CuAu-I-type MnPd was studied in DFT (r2SCAN), where its magnetization μ_0M (r2SCAN) equals 0.00 T.
Within DFT (r2SCAN), FeCo₁₀B₃ in Fm3̄m, No. 225 is found to have a magnetization μ_0M (r2SCAN) of 1.47 T.
Mn₂GeI₆ in P3̄1m, No. 162 was studied in DFT (r2SCAN), where its magnetization μ_0M (r2SCAN) equals 0.00 T.
Within DFT (r2SCAN), SrFeC in P4/nmm is found to have a magnetization μ_0M (r2SCAN) of 0.00 T.
Within DFT (r2SCAN), NaFe₄B₄ in P4₂/n, No. 86 is found to have a magnetization μ_0M (r2SCAN) of 0.00 T.
Fe₆Ga₂B in P6̄2m, No. 189 was studied in DFT (r2SCAN), where its magnetization μ_0M (r2SCAN) equals 1.67 T, its self-consistent r2SCAN anisotropy field equals 2.1 T, its self-consistent r2SCAN energy-product limit equals 556 kJ/m³ and its dimensionless magnetic hardness calculated self-consistently with r²SCAN equals 0.79.
Ni₄Pd in I4/mmm, No. 139 was studied in DFT (r2SCAN), where its magnetization μ_0M (r2SCAN) equals 0.68 T.
Mn₄FeGe₃ in P3̄1m, No. 162 was studied in DFT (r2SCAN), where its magnetization μ_0M (r2SCAN) equals 1.58 T.